Computed values

We ran PBEsol ΔSCF on r2SCAN+rVV10 geometries on a surface Ni atom (bonded to 9 Ni, and to C of the adsorbate; 0.1 Å above the adsorbate-free surface's top heavy atom; one of 6 alike) beside reacted Mo(CO)6 (split into C5MoO5 (on Ni) and CO (on Ni)) on Ni(111) (clean surface) (adsorbed at an areal density of 1.20/nm²) (remark: its lab check passed, but had no case like this; other products may be lower; about the mean of a spin-split line) and found that its ΔE_B(Ni 2p3/2) relative to the substrate line is 0.07 eV.